Calculated properties

According to SevenNet-l3i5 (machine-learned potential), ScTaB2 (Amm2) has a lowest optical phonon at the zone centre (negative if imaginary) of 197.5 cm⁻¹. According to PET-MAD-S 1.6 (machine-learned potential), Sc3Zn4Si2 (P-62m) has a bulk modulus of 94 GPa. At the GGA-PBEsol level, LaYO3 (R-3) shows a volume of 16 Å³ per atom. At the r²SCAN+D3(BJ) level, ordered Mg0.4Cd0.2Zn0.4O (I-4m2) (remark: doubtful: it includes the strain energy of another functional's geometry) shows an energy of formation of -2.0 eV per atom. According to r²SCAN, PdPt2Bi2 (R-3m) has a volume of 21 Å³ per atom. According to PET-MAD-S 1.6+D3(BJ) (machine-learned potential), NaLiS (F-43m) has a shear modulus (Hill average) of 16.39 GPa, a Young's modulus (Hill average) of 42.80 GPa, an elastic constant C11 of 70.91 GPa, an elastic constant C12 of 19.61 GPa, an elastic constant C44 of 12.05 GPa and a Poisson's ratio (Hill average) of 0.306. According to GGA-PBEsol, ScTi3N4 (Pm-3m) has a density of 5.240 g/cm³, a mean distance to the nearest neighbour of 2.132 Å, a lattice constant a of 4.264 Å and a mean distance from the Ti site to its 6 nearest neighbours of 2.132 Å. At the HLE17 level, ordered Mg0.5Zn0.5O (P-4m2) (-2% biaxial strain in the (001) plane) shows a calculated band gap of 3.2 eV. As measured, Mg0.5Zn0.5O (alloy) has a band gap of 4.5 eV (film). According to PET-OMat-S (machine-learned potential), VRuSb (F-43m) (on the lattice of VFeSb) has a bulk modulus of 274 GPa. According to r²SCAN, CuAlTe2 (I-42d) (-1.6% biaxial strain in the (001) plane) has a volume of 27 Å³ per atom. According to N12, BiPTe2I2 (Pm) (remark: doubtful) has a mean electron mass of 0.25 electron masses. According to PET-MAD-S 1.6 (machine-learned potential), CuGa3As2Te2 (P-4m2) has an energy of formation of -0.4 eV per atom.